When CdZn4Se4Te in R3m, No. 160 (-0.8% biaxial strain in the (11-20) plane) is calculated with Stillinger-Weber (force field), the volume is 24.5 Å³/atom.